DFT results

Compound & Symmetry & Case & Theory & Density of states within about 0.4 eV of the Fermi level [states/eV per atom] \\
\hline
monoclinic OSi$_{10}$Sr$_{10}$ & C2/m & point defect $\mathrm{Ca_{Sr}}$ (14-fold site), 1 out of 20 & rMS-RPBEl & 0.284 \\